| Formula | System | Method | Remark | Lowest-direction migration energy relative to bulk [eV] | Migration barrier in the easiest direction minus the bulk's, plus the segregation energy [eV] |
|---|---|---|---|---|---|
| diffusion of the pair of substitutional W and a vacancy on Ta sites along the (11-21) twin boundary in WC-type TaN | - | DFT-r2SCAN | not checked against measurements; not relaxed in its magnetic state | -1.71 | -2.81 |
| diffusion of the substitutional Si–Ni-vacancy pair along the Σ3 (111)[1-10] STGB of CsCl-type NiAl | - | DFT-PBEsol | not checked against measurements; a path might leave an antisite behind; the defect's lowest form includes an antisite, and might come apart; a lower path may exist | -0.22 | -1.47 |
| diffusion of the Al self-interstitial along the coincidence interface of NiAl(110) with O-terminated α-quartz SiO2(0001) | matched at 15:8 surface cells, rotated by 30°, SiO2 strained by 2.9% and 0.8% | DFT-PBEsol | the same calculation in r2SCAN missed its lab check; an idealized interface; the defect's lowest form includes an antisite, and might come apart | 1.16 | -4.92 |